Computed values

Formula	Symmetry	Theory	Result
MnPdPt2	P4/mmm	r2SCAN	volume 14.9 Å³/atom
C₅H₄AgN₂O₆Re	P2₁/c, no. 14	r2SCAN+rVV10	bulk modulus K 21 GPa
Ho₄Zr₃O₁₂	P1̄, no. 2	r2SCAN	formation energy from the elements -3.88 eV per atom
K₂PrIO₆	Fm3̄m, no. 225	r2SCAN	first-neighbor distance r(I–O) 1.88 Å; first-neighbor distance r(Pr–O) 2.35 Å; first-neighbor distance r(K–O) 3.00 Å
VFeCoNi	Pmmm	r2SCAN	wavelength of the dip in R(λ) 440 nm; reflectivity at the dip wavelength 62 %
CaZn₄Sn₃	P4/mmm, no. 123	r2SCAN	DOS at the Fermi level (SOC included) 0.28 per eV per atom
Ti₈V₂Ir	C2/m, no. 12	r2SCAN	average Bader volume of Ti 13.8 Å³; average Bader volume of V 19.6 Å³; average Bader volume of Ir 29.4 Å³
Pd₄PtZn₃	Pmmm, no. 47	r2SCAN	mean interband ε″ (800–2500 nm) 36
Y₃Sb₂Se	P3̄m1, no. 164	r2SCAN+rVV10	L* (CIELAB colour) 66; CIE a* -3; CIELAB yellow-blue coordinate b* -2; C*ab 4
Mn₂FeTa₆O₁₈	C2/m, no. 12	r2SCAN+U	formation energy from the elements -2.95 eV per atom
KY2NbO6	C2/m	r2SCAN shifted to the HSE06 gap	refractive index at 589 nm normal to the ab plane 1.97; refractive index along the a axis at 589 nm 1.98; refractive index n along [010] at λ = 589 nm 1.99
CaBe₂P₂	P3̄m1, no. 164	HSE06	calculated smallest valence-to-conduction band separation at the same k-point 2.18 eV; calculated Eg^SOC 1.36 eV
Mg₃PtN	Pm3̄m, no. 221	r2SCAN	average Bader volume of Mg 5.4 Å³; average Bader volume of Pt 38.0 Å³; average Bader volume of N 18.1 Å³
TlLa₂NiO₆	P2₁/c, no. 14	r2SCAN+U	magnetic polarization J 0.087 T
Rb₄CmF₁₀	P1̄, no. 2	r2SCAN	E_hull 21 meV atom⁻¹; cohesive energy (E_coh) 3.84 eV per atom; density 4.37 g/cc; formation energy per atom including spin-orbit coupling -2.827 eV per atom
CsAgPaSe₃	Cmcm, no. 63	r2SCAN+rVV10	absolute local spin moment on Pa including SOC 0.91 μB